[r2SCAN] B at the Σ9 (114)[1-10] symmetric tilt grain boundary in fcc Ir, one solute atom per 1.25 nm² (remark: this method missed its lab check): solute binding energy at the most stable site relative to an interstitial site in bulk Ir, negative if bound = -1.68 eV
[RPBE] N at the coincidence interface of Ir(111) with TiN(001), one solute atom per 1.02 nm², matched at 16:11 surface cells, rotated by 4.3°, TiN strained by 3.6% and 0.3% (remark: not checked against measurements; an idealized interface, with no sites tried inside the TiN): solute binding energy at the most stable site relative to an interstitial site in bulk Ir, negative if bound = -1.95 eV
[r2SCAN] C at the Ir(111)/TaN(0001) coincidence interface with N-terminated WC-type TaN, most stable interstitial site, one solute atom per 1.02 nm², matched at 16:13 surface cells, rotated by 13.9°, TaN strained by 2.7% and 2.7% (remark: not checked against measurements; an idealized interface, with no sites tried inside the TaN): solute trapping energy relative to an interstitial site in bulk Ir, negative if trapped = -1.46 eV
[r2SCAN] N at the coincidence interface of Ir(111) with O-terminated α-quartz SiO2(0001), one solute atom per 0.83 nm², matched at 13:4 surface cells, rotated by 13.9°, SiO2 strained by -0.4% and -0.4% (remark: not checked against measurements; an idealized interface, with no sites tried inside the SiO2; the partner has distorted): solute binding energy at the most stable site relative to an interstitial site in bulk Ir, negative if bound = -2.13 eV